PBEsol ΔSCF on r2SCAN+rVV10 geometries gives a Si atom (in Cl4H3N2Si2; bonded to N, Cl and Si, and to N of the surface) of the adsorbed product of the step N-Si(SiCl3)Cl2* + N2H4 → N-Si(SiCl3)Cl(NHNH2)* + HCl (earlier: Si2Cl6 binds at N-H and loses Cl as HCl; SiCl3 = trichlorosilyl) on Si$_3$N$_4$(0001) (β phase, NH$_2$: 6.0 nm⁻², NH: 6.0 nm⁻²) (coverage 0.67 per nm²) (remark: not checked against measurements; the product may have lower forms) a core-level Si 2p3/2 binding-energy shift (relative to Si bonded to 3 Cl and Si in gaseous Si2Cl6) of -3.17 eV.
PBEsol ΔSCF on r2SCAN+rVV10 geometries predicts that a Si atom (bonded to N and 3 C) of intact adsorbed SiMe3(NMe2) on fluorinated monoclinic HfO$_2$(001) surface with 7.6 bridging F atoms per nm² (coverage 0.95 per nm²) (remark: not checked against measurements; one of several forms of this termination; the surface is metastable, as it has a lower form) has a core-level Si 2p3/2 binding-energy shift (relative to Si bonded to N and 3 C in gaseous SiMe3(NMe2)) of 0.43 eV.